Simulation summary

| compound | case | functional | result |
|---|---|---|---|
| hydroxylated m-ZrO₂(1̄11) with 4.5 bridging OH groups per nm² | reaction O-H* + BCl3 → O-BCl2* + HCl (first ligand exchange), surface cell area 1.33 nm² | r2SCAN+rVV10 | ZPE(TS) − ZPE(adsorbed state) -0.03 eV; ZPE contribution to the saddle-point energy relative to the separated reactants 0.01 eV; zero-point vibrational energy (ZPVE) correction to the adsorption energy of the reactant before it reacts 0.04 eV |
| fluorinated In₂O₃(111) surface of the bixbyite phase at a F coverage of 3.4 nm⁻² | ligand transfer F* + Sn(acac)2 → acac* + SnF(acac), which hands acac to a top In atom (originally bonded to 3 O and 3 F), surface unit cell of 1.78 nm² | r2SCAN+rVV10 | ΔE_ZPE for the barrier measured from the adsorbed state -0.02 eV; change in zero-point energy from the separated reactants to the transition state -0.01 eV; ΔZPE_ads (before reaction) 0.01 eV |